According to rev-vdW-DF2, an ordered monolayer of the sulfonic acid C10H5F17O3S (R-SO3H → RSO3* + H*, R = 1H,1H,2H,2H-perfluorodecyl, H* on a surface anion) on bare (001)-oriented monoclinic ZrO2 surface (3.73 molecules per nm², 1 per cell) (remark: not checked against measurements; the surface may rebuild to a lower form) has an average reaction energy per adsorbate (uncoated surface and gas as reference, negative = favourable) of -3.40 eV and a grafting energy per unit area from the vapour onto the ungrafted surface (negative = favourable) of -12.7 eV/nm².
At the rev-vdW-DF2 level, an ordered monolayer of the alkyne C12H5F17 (R-C≡CH → RCC* + ½ H2, R = 1H,1H,2H,2H-perfluorodecyl) on pristine (111) facet of Ni (3.21 molecules per nm², 1 per cell) (remark: not checked against measurements) shows an average reaction energy per adsorbate (uncoated surface and gas as reference, negative = favourable) of -2.61 eV, a grafting energy per unit area from the vapour onto the ungrafted surface (negative = favourable) of -8.4 eV/nm² and a work function of the bare surface of 5.38 eV.
At the r2SCAN+rVV10 on rev-vdW-DF2 geometries level, an ordered monolayer of the alcohol C8H18O (R-OH → RO* + H*, R = octyl, H* on a surface anion) on bare RuO2(110) (3.4 molecules per nm², 2 per cell) (remark: not checked against measurements; r2SCAN+rVV10's magnetism here may be an artefact; without spin, though the layer may be magnetic) shows an average reaction energy per adsorbate (uncoated surface and gas as reference, negative = favourable) of -2.39 eV.
According to r2SCAN+rVV10 on rev-vdW-DF2 geometries, an ordered monolayer of the carboxylic acid C3H6O2 (R-COOH → RCOO* + H*, R = ethyl, H* on a surface anion) on clean rutile SnO2 (110) surface (3.11 molecules per nm², 2 per cell) (remark: not checked against measurements; sensitive to the slab's thickness) has an average reaction energy per adsorbate (uncoated surface and gas as reference, negative = favourable) of -2.76 eV.
At the BEEF-vdW on rev-vdW-DF2 geometries level, an ordered monolayer of the phosphonic acid C7H9O3P (R-PO(OH)2 → RPO3H* + ½ H2, R = benzyl) on pristine (0001) facet of Co (3.81 molecules per nm², 2 per cell) (remark: not checked against measurements) shows an average reaction energy per adsorbate (uncoated surface and gas as reference, negative = favourable) of -1.47 eV and a work function of the bare surface of 5.14 eV.
According to BEEF-vdW on rev-vdW-DF2 geometries, an ordered monolayer of the alcohol C12H26O (R-OH → RO* + ½ H2, R = dodecyl) on pristine (100) facet of Cu (3.94 molecules per nm², 1 per cell) (remark: not checked against measurements) has an average reaction energy per adsorbate (uncoated surface and gas as reference, negative = favourable) of -0.82 eV and a work function of the bare surface of 4.73 eV.
At the optB88-vdW on rev-vdW-DF2 geometries level, an ordered monolayer of the carboxylic acid C11H5F17O2 (R-COOH → RCOO* + H*, R = 1H,1H,2H,2H-perfluorodecyl, H* on a surface anion) on clean rutile GeO2 (110) surface (3.74 molecules per nm², 2 per cell) (remark: not checked against measurements; sensitive to the slab's thickness) shows an average reaction energy per adsorbate (uncoated surface and gas as reference, negative = favourable) of -2.90 eV.
At the rev-vdW-DF2 level, an ordered monolayer of the carboxylic acid C5H10O2 (R-COOH → RCOO* + ½ H2, R = butyl) on bare Re(0001) (5.08 molecules per nm², 1 per cell) (remark: not checked against measurements) shows an average reaction energy per adsorbate (uncoated surface and gas as reference, negative = favourable) of -1.74 eV, a grafting energy per unit area from the vapour onto the ungrafted surface (negative = favourable) of -8.8 eV/nm² and a work function of the bare surface of 5.26 eV.
At the r2SCAN+rVV10 on rev-vdW-DF2 geometries level, an ordered monolayer of the alcohol C12H26O (R-OH → RO* + H*, R = dodecyl, H* on a surface anion) on clean rutile TiO2 (110) surface (2.61 molecules per nm², 1 per cell) (remark: not checked against measurements; sensitive to the slab's thickness) shows an average reaction energy per adsorbate (uncoated surface and gas as reference, negative = favourable) of -2.18 eV.
According to rev-vdW-DF2, an ordered monolayer of the thiol C6H5F9S (R-SH → RS* + ½ H2, R = 1H,1H,2H,2H-perfluorohexyl) on bare TiN(100) (3.2 molecules per nm², 2 per cell) (remark: not checked against measurements) has an average reaction energy per adsorbate (uncoated surface and gas as reference, negative = favourable) of -1.59 eV, a grafting energy per unit area from the vapour onto the ungrafted surface (negative = favourable) of -5.1 eV/nm² and a work function of the bare surface of 3.19 eV.
According to BEEF-vdW on rev-vdW-DF2 geometries, an ordered monolayer of the alcohol C10H5F17O (R-OH → RO* + ½ H2, R = 1H,1H,2H,2H-perfluorodecyl) on pristine (111) facet of Pt (3 molecules per nm², 1 per cell) (remark: not checked against measurements) has an average reaction energy per adsorbate (uncoated surface and gas as reference, negative = favourable) of -0.02 eV and a work function of the bare surface of 5.92 eV.
According to r2SCAN+rVV10 on rev-vdW-DF2 geometries, an ordered monolayer of the thiol C11H22S (R-SH → RS* + ½ H2, R = undec-10-enyl) on bare RuAl(110) (3.99 molecules per nm², 1 per cell) (remark: not checked against measurements; r2SCAN+rVV10's magnetism here may be an artefact) has an average reaction energy per adsorbate (uncoated surface and gas as reference, negative = favourable) of -3.13 eV and a work function of the bare surface of 4.81 eV.